First-principles data

Crystal & Space group & System & Method & Distance between the In-P neighbours that the load stretches most (at 0% shear strain) [Å] & Distance between the In-P neighbours that the load stretches most (at 1.4% shear strain) [Å] & Distance between the In-P neighbours that the load stretches most (at 3.5% shear strain) [Å] & Distance between the In-P neighbours that the load stretches most (at 7% shear strain) [Å] & Distance between the In-P neighbours that the load stretches most (at 10.5% shear strain) [Å] & Distance between the In-P neighbours that the load stretches most (at 14% shear strain) [Å] \\
\hline
indium phosphide (InP) & F-43m, No. 216 & under a constant hydrostatic pressure of 8 GPa, in shear on (111) along [11-2], other stresses relaxed, stress and strain counted from the hydrostatic state & r²SCAN & 2.478 & 2.479 & 2.480 & 2.483 & 2.486 & 2.490 \\